Simulation summary

According to r²SCAN, barium titanium phosphide (BaTiP2) (No. 63) has a mass density of 4.196 g cm⁻³, a ⟨dNN⟩ of 2.587 Å, a cell length a of 4.333 Å, a b of 18.10 Å, a c lattice constant of 4.987 Å and a first-shell ⟨d⟩ at the P site of 2.451 Å. According to r2SCAN+rVV10, ruthenium cobalt nickel silicide (RuCoNi2Si8) (No. 166) (-3% uniaxial deformation along [1-100]) has a density of states within about 0.4 eV of the Fermi energy of 0.245 states/eV per atom. At the GGA-PBEsol level, manganese germanide (Mn3Ge) (No. 194) (external pressure of 16 GPa) shows an atomic volume of 10.8 Å³ per atom. At the MS2 level, strontium tungsten oxide (Sr3WO6) (No. 12) shows a mh* (harmonic average over directions) of 2.662 m0. According to r2SCAN+D3(BJ), C8H6Se2 (No. 14) has a mh* (harmonic average over directions) of 2.393 m0. At the SCC-DFTB+LJ (tight binding) level, C18H12N4 (P-1) (at 0.5 GPa) shows a calculated lowest direct bandgap of 2.016 eV. According to r²SCAN, HfTa3Nb4 (Cmmm) has an atomic volume of 18.5 Å³ per atom. At the r²SCAN level, stannite Ag2ZnSiSe4 (I-42m) (-1.5% biaxial strain in the (001) plane) shows a strain energy of 2.251 meV/atom and an average in-plane stress (tensile positive) of -0.990 GPa. According to r²SCAN, Pb4SnSe2Te3 (No. 166) has an atomic volume of 32.2 Å³ per atom. At the GGA-PBEsol level, lanthanum tin bismuth oxide (LaSn2BiO6) (No. 148) (+0.5% uniaxial deformation along [11-20]) shows an electron band mass of 0.98 m0. At the SevenNet-0 (machine-learned potential) level, lanthanum antimonide (La5Sb3) (No. 193) shows an atomic volume of 33.1 Å³ per atom. At the r²SCAN level, the Pd-Au compound PdAu2 (No. 12) shows a formation energy of -0.10 eV/atom. According to SOGGA11, the Nb-Co-Ni-Al compound NbCoNiAl (No. 216) has an atomic volume of 13.6 Å³ per atom. According to r²SCAN, cesium potassium copper carbide (CsK2Cu3C6) (No. 12) has a formation energy of 0.19 eV/atom. According to evGW0@r2SCAN, Xe (No. 229) has a calculated lowest direct bandgap of 10.22 eV. In the lab, Xe (fcc, Fm-3m) shows a band gap of 9.3 eV. At the OFR2 level, the Ti-Pt-Cu-Al compound Ti2PtCuAl2 (No. 187) (-2.4% uniaxial deformation along [1-100], cell otherwise fixed) shows a density of states within about 0.2 eV of the Fermi energy of 0.859 states/eV per atom.